According to r2SCAN+D3(BJ), NbMoS₃Se (P3m1) (at 1.5 gigapascals) has an atomic volume of 18.7 Å³ per atom.
According to DFT-PBE, a sheet of ReMoSe₄ has a computed energy band gap of 0.00 eV.
At the MACE-MPA-0 (machine-learned potential) level, ZrTaC₂ (R-3m) (uniaxial [0001] strain of +1%) shows an atomic volume of 12.1 Å³ per atom.
At the DFT-r2SCAN level, Al2B3Sb5 (R3m) shows a mass density of 5.133 g/cm^3, an average nearest-neighbor distance ⟨dNN⟩ of 2.377 Å, a lattice parameter along the a axis of 3.960 Å, a lattice constant c of 49.67 Å and a mean first-shell distance at the Sb site of 2.434 Å.